DFT results

[r²SCAN] SrTiPt₂Ga intermetallic (space group I-4m2), -0.5% isotropic strain within the (001) plane: ε⊥ (normal to the (001) plane) = 0.531 %
[GGA-PBEsol] ruthenium germanide RuGe (space group R-3m): volume per atom = 15.9 Å³ per atom
[HSE] ScIrGa5 (space group P4/mmm): density of states N(E) averaged over approximately EF ± 0.2 eV = 0.253 states/eV per atom, Voigt–Reuss–Hill shear modulus = 50.97 GPa, Young's modulus (Voigt–Reuss–Hill average) = 132.0 GPa, elastic stiffness c11 = 205.0 GPa, elastic stiffness c12 = 30.58 GPa, elastic stiffness c13 = 78.00 GPa
[HSE06+D3(BJ)] niobium telluride Nb₃Te₂ (space group I4/mmm), ε_biax = +2% in the (001) plane, all other strains zero (remark: without LO-TO splitting): highest optical phonon frequency at Γ = 289 cm^-1